First-principles data

GeS (space group Cmcm) / G0W0 from HSE06 with spin-orbit coupling / E_inv (G0W0, negative for inverted bands): 1.12 eV / energy margin of the topological classification (G0W0): 1.12 eV
Li2Se2 (space group P6_3/mmc) / G0W0 from HSE06 with spin-orbit coupling / E_inv (G0W0, negative for inverted bands): 1.78 eV / energy margin of the topological classification (G0W0): 1.78 eV
B6C (space group R-3m) / G0W0 from HSE06 with spin-orbit coupling / E_inv (G0W0, negative for inverted bands): 0.36 eV / energy margin of the topological classification (G0W0): 0.36 eV